Calculated properties

1. skutterudite rhodium triphosphide, holes: HSE06 + spin-orbit coupling Seebeck coefficient α for a doping density of 1e+18/cm³ at 600 K -1 μV/K, Seebeck coefficient α for a doping density of 1e+19/cm³ at 600 K 9 μV/K, Seebeck coefficient α for a doping density of 1e+20/cm³ at 600 K 45 μV/K
2. SrRh2(P2O7)2 (P-1), electrons: HSE06 + spin-orbit coupling Seebeck coefficient α for a doping density of 1e+18/cm³ at 600 K -721 μV/K, Seebeck coefficient α for a doping density of 1e+19/cm³ at 600 K -523 μV/K, Seebeck coefficient α for a doping density of 1e+20/cm³ at 600 K -327 μV/K, Seebeck coefficient α for a doping density of 1e+21/cm³ at 600 K -142 μV/K
3. PtP2S6 (C2), electrons: r²SCAN + spin-orbit coupling (remark: The undoped crystal's own electrons and holes change the coefficient by 10 μV/K or more up to 10¹⁸ per cm³ at 900 K, and the second set's often at heavier doping and lower temperature too. Those values hang on the gap, and on giving electrons and holes the same relaxation time. r2SCAN usually makes a gap too narrow. HSE06 gives these bands a gap of 1.85 eV) Seebeck coefficient α for a doping density of 1e+18/cm³ at 600 K -726 μV/K, Seebeck coefficient α for a doping density of 1e+19/cm³ at 600 K -528 μV/K, Seebeck coefficient α for a doping density of 1e+20/cm³ at 600 K -333 μV/K, Seebeck coefficient α for a doping density of 1e+21/cm³ at 600 K -152 μV/K
4. BiSiF7 (P2_1), holes: r²SCAN + spin-orbit coupling Seebeck coefficient α for a doping density of 1e+18/cm³ at 600 K 718 μV/K, Seebeck coefficient α for a doping density of 1e+19/cm³ at 600 K 520 μV/K, Seebeck coefficient α for a doping density of 1e+20/cm³ at 600 K 322 μV/K, Seebeck coefficient α for a doping density of 1e+21/cm³ at 600 K 129 μV/K
5. lanthanum calcium oxoborate (Cm), holes: HSE06 + spin-orbit coupling Seebeck coefficient α for a doping density of 1e+18/cm³ at 600 K 688 μV/K, Seebeck coefficient α for a doping density of 1e+19/cm³ at 600 K 490 μV/K, Seebeck coefficient α for a doping density of 1e+20/cm³ at 600 K 294 μV/K, Seebeck coefficient α for a doping density of 1e+21/cm³ at 600 K 114 μV/K
6. BaAl2Ti2O8 (P-3), electrons: r²SCAN + spin-orbit coupling (remark: The electrons are so heavy that they may hop rather than move in bands, which the calculation assumes) Seebeck coefficient α for a doping density of 1e+18/cm³ at 600 K -866 μV/K, Seebeck coefficient α for a doping density of 1e+19/cm³ at 600 K -667 μV/K, Seebeck coefficient α for a doping density of 1e+20/cm³ at 600 K -469 μV/K, Seebeck coefficient α for a doping density of 1e+21/cm³ at 600 K -269 μV/K
7. NaCu3Te2 (R-3m), electrons: HSE06 + spin-orbit coupling Seebeck coefficient α for a doping density of 1e+18/cm³ at 600 K -345 μV/K, Seebeck coefficient α for a doping density of 1e+19/cm³ at 600 K -182 μV/K, Seebeck coefficient α for a doping density of 1e+20/cm³ at 600 K -142 μV/K
8. chalcopyrite In0.5Ga0.5As, electrons: r²SCAN + spin-orbit coupling (remark: The undoped crystal's own electrons and holes change the coefficient by 10 μV/K or more up to 10¹⁸ per cm³ at 900 K, and the second set's often at heavier doping and lower temperature too. Those values hang on the gap, and on giving electrons and holes the same relaxation time. r2SCAN usually makes a gap too narrow. HSE06 gives these bands a gap of 0.80 eV) Seebeck coefficient α for a doping density of 1e+18/cm³ at 600 K -181 μV/K, Seebeck coefficient α for a doping density of 1e+19/cm³ at 600 K -70 μV/K
9. InSiP3 (Pnma), holes: r²SCAN + spin-orbit coupling (remark: The undoped crystal's own electrons and holes change the coefficient by 10 μV/K or more up to 10¹⁸ per cm³ at 300 K, up to 10¹⁹ at 600 K and up to 10²⁰ at 900 K, and the second set's often at heavier doping and lower temperature too. Those values, of which some even have their sign reversed, hang on the gap, and on giving electrons and holes the same relaxation time. r2SCAN usually makes a gap too narrow. HSE06 gives these bands a gap of 0.50 eV) Seebeck coefficient α for a doping density of 1e+18/cm³ at 600 K -28 μV/K, Seebeck coefficient α for a doping density of 1e+19/cm³ at 600 K 101 μV/K, Seebeck coefficient α for a doping density of 1e+20/cm³ at 600 K 153 μV/K
10. ordered Na0.5Li1.5Si3 (Pnma), holes: HSE06 + spin-orbit coupling Seebeck coefficient α for a doping density of 1e+18/cm³ at 600 K 252 μV/K, Seebeck coefficient α for a doping density of 1e+19/cm³ at 600 K 310 μV/K, Seebeck coefficient α for a doping density of 1e+20/cm³ at 600 K 135 μV/K, Seebeck coefficient α for a doping density of 1e+21/cm³ at 600 K 36 μV/K
11. RhSnSbO6 (P4_2nm), electrons: HSE06 + spin-orbit coupling Seebeck coefficient α for a doping density of 1e+18/cm³ at 600 K -460 μV/K, Seebeck coefficient α for a doping density of 1e+19/cm³ at 600 K -270 μV/K, Seebeck coefficient α for a doping density of 1e+20/cm³ at 600 K -131 μV/K, Seebeck coefficient α for a doping density of 1e+21/cm³ at 600 K -70 μV/K
12. tetraarsenic triselenide (R-3m), electrons: r²SCAN + spin-orbit coupling (remark: The undoped crystal's own electrons and holes change the coefficient by 10 μV/K or more up to 10¹⁹ per cm³ at 300 K, up to 10²⁰ at 600 K and up to 10²⁰ at 900 K, and the second set's often at heavier doping and lower temperature too. Those values hang on the gap, and on giving electrons and holes the same relaxation time. r2SCAN usually makes a gap too narrow. HSE06 gives these bands a gap of 0.14 eV) Seebeck coefficient α for a doping density of 1e+18/cm³ at 600 K -28 μV/K, Seebeck coefficient α for a doping density of 1e+19/cm³ at 600 K -62 μV/K, Seebeck coefficient α for a doping density of 1e+20/cm³ at 600 K -186 μV/K, Seebeck coefficient α for a doping density of 1e+21/cm³ at 600 K -76 μV/K
13. ordered Rb0.5Li0.5NH2 (Pnma), holes: r²SCAN + spin-orbit coupling Seebeck coefficient α for a doping density of 1e+18/cm³ at 600 K 748 μV/K, Seebeck coefficient α for a doping density of 1e+19/cm³ at 600 K 550 μV/K, Seebeck coefficient α for a doping density of 1e+20/cm³ at 600 K 352 μV/K, Seebeck coefficient α for a doping density of 1e+21/cm³ at 600 K 158 μV/K
14. BaSrMgBi2 (Cmc2_1), electrons: HSE06 + spin-orbit coupling Seebeck coefficient α for a doping density of 1e+18/cm³ at 600 K -253 μV/K, Seebeck coefficient α for a doping density of 1e+19/cm³ at 600 K -265 μV/K, Seebeck coefficient α for a doping density of 1e+20/cm³ at 600 K -106 μV/K
15. LaTa3O9 (C2/m), electrons: r²SCAN + spin-orbit coupling Seebeck coefficient α for a doping density of 1e+18/cm³ at 600 K -604 μV/K, Seebeck coefficient α for a doping density of 1e+19/cm³ at 600 K -406 μV/K, Seebeck coefficient α for a doping density of 1e+20/cm³ at 600 K -215 μV/K, Seebeck coefficient α for a doping density of 1e+21/cm³ at 600 K -55 μV/K
16. κ-gallia (Pna2_1), electrons: r²SCAN + spin-orbit coupling Seebeck coefficient α for a doping density of 1e+18/cm³ at 600 K -410 μV/K, Seebeck coefficient α for a doping density of 1e+19/cm³ at 600 K -220 μV/K, Seebeck coefficient α for a doping density of 1e+20/cm³ at 600 K -73 μV/K